Pt2Ag [P3] by DFT (PBEsol) -> average DOS within approximately ±0.4 eV of the Fermi level 0.855 states/eV per atom
AgCu2MnSe4 [I-42m, #121], Ag-site Cd, substitution level 1/4 by OFR2 -> average DOS within approximately ±0.4 eV of the Fermi level 0.533 states/eV per atom, spin polarization near the Fermi level 45.85 %, net μ_spin per cell 9.114 μ_B, maximum site-projected spin moment 3.209 μ_B
SrPt2In2 [P21/m, #11] by SOGGA11 -> average DOS within approximately ±0.4 eV of the Fermi level 0.466 states/eV per atom
infinite-layer SrCuO2 [P4/mmm, #123], O-site As, substitution level 1/16 by DFT (r2SCAN) -> average DOS within approximately ±0.4 eV of the Fermi level 0.191 states/eV per atom